{"formula": "gas-phase dissociation SeMe(NCO)⁺ → SeMe + NCO⁺", "xc": "ωB97M-V//ωB97X-D3(BJ)", "remark": "not checked against measurements", "dissociation energy D_0 [eV]": 5.74}
{"formula": "Ni2Al3", "sg": "P-3m1, #164", "case": "Mg incorporated on the Al sublattice, Wyckoff position 1a of Al", "xc": "r2SCAN + defect scattering theory", "remark": "not checked against measurements", "Tr(Δρ_0)/(3c) (c → 0) [μΩ cm per at.%]": 1.84, "specific residual resistivity along the a axis (dilute limit) [μΩ cm per at.%]": 1.46, "residual resistivity increase per at.% of defects along [001], dilute limit [μΩ cm per at.%]": 2.60}